First-principles data

We ran GGA-PBEsol on a neutral Sb-on-Mg antisite in MgCu2SbS4 (space group I-42m, no. 121) (32-atom supercell, referenced to the pure elements) and found that its formation energy is 3.23 eV.